DFT results

| Compound | Space group | experimental value | Theory | Remark | Result |
|---|---|---|---|---|---|
| Cr-Mn-Cu compound Cr10MnCu | #12 | - | r2SCAN | doubtful | theoretical density 6.703 g/cm3; mean nearest-neighbour (NN) spacing 2.563 Å; cell parameter a 8.404 Å; unit cell dimension b 5.982 Å; c lattice constant 6.634 Å; angle β between the conventional lattice vectors a and c 108.5 degrees |
| Ti-Nb-Ni compound TiNbNi | #46 | - | r2SCAN | - | theoretical density 7.336 g/cm3; mean nearest-neighbour (NN) spacing 2.537 Å; cell parameter a 4.857 Å; unit cell dimension b 6.095 Å; c lattice constant 6.100 Å; Ti-site bond length averaged over the 15 nearest neighbours 2.953 Å |
| Ta-Ru-Zn-Ni compound TaRuZnNi | #47 | - | r2SCAN | - | theoretical density 12.29 g/cm3; mean nearest-neighbour (NN) spacing 2.615 Å; cell parameter a 3.392 Å; unit cell dimension b 3.982 Å; c lattice constant 4.064 Å; Zn-site bond length averaged over the 12 nearest neighbours 2.702 Å |
| Na2In3Br2Cl3 | Cm | - | r2SCAN | - | theoretical density 3.673 g/cm3; mean nearest-neighbour (NN) spacing 2.888 Å; cell parameter a 14.31 Å; unit cell dimension b 4.314 Å; c lattice constant 11.03 Å; angle β between the conventional lattice vectors a and c 119.3 degrees |
| Y-Ir-Ga compound YIrGa5 | #123 | - | r2SCAN | - | theoretical density 8.250 g/cm3; mean nearest-neighbour (NN) spacing 2.667 Å; cell parameter a 4.315 Å; c lattice constant 6.807 Å; Ir-site bond length averaged over the 8 nearest neighbours 2.539 Å |
| Bi4 Ge1 Hg2 Sn1 | #82 | - | r2SCAN | - | theoretical density 8.057 g/cm3; mean nearest-neighbour (NN) spacing 2.828 Å; cell parameter a 6.710 Å; c lattice constant 13.08 Å; Sn-site bond length averaged over the 4 nearest neighbours 2.939 Å |
| Ba-Ca-Cu-Ag compound BaCaCu2Ag2 | #164 | - | r2SCAN | - | theoretical density 5.984 g/cm3; mean nearest-neighbour (NN) spacing 2.859 Å; cell parameter a 4.556 Å; c lattice constant 8.032 Å; Cu-site bond length averaged over the 10 nearest neighbours 3.108 Å |
| SrAl5 | F-43m | - | PBEsol | - | theoretical density 2.997 g/cm3; mean nearest-neighbour (NN) spacing 2.944 Å; cell parameter a 7.901 Å; first-shell ⟨d⟩ at the Al site 3.000 Å |
| Al1 As1 Ga2 In1 Sb3 | #6 | - | r2SCAN | - | theoretical density 5.162 g/cm3; mean nearest-neighbour (NN) spacing 2.620 Å; cell parameter a 7.525 Å; unit cell dimension b 4.345 Å; c lattice constant 7.525 Å; angle β between the conventional lattice vectors a and c 109.4 degrees |
| Al1 As1 Ga3 N3 | #8 | - | r2SCAN | - | theoretical density 5.370 g/cm3; mean nearest-neighbour (NN) spacing 2.000 Å; cell parameter a 12.54 Å; unit cell dimension b 3.353 Å; c lattice constant 5.874 Å; angle β between the conventional lattice vectors a and c 117.8 degrees |
| Ta-W compound Ta3W5 | #25 | - | r2SCAN | - | theoretical density 18.00 g/cm3; mean nearest-neighbour (NN) spacing 2.631 Å; cell parameter a 5.122 Å; unit cell dimension b 5.137 Å; c lattice constant 5.125 Å; Ta-site bond length averaged over the 14 nearest neighbours 2.980 Å |
| CsCl-type CaPd | Pm-3m | a = 3.518 Å (cP2) | PBEsol | - | theoretical density 5.817 g/cm3; mean nearest-neighbour (NN) spacing 3.006 Å; cell parameter a 3.471 Å; Ca-site bond length averaged over the 8 nearest neighbours 3.006 Å |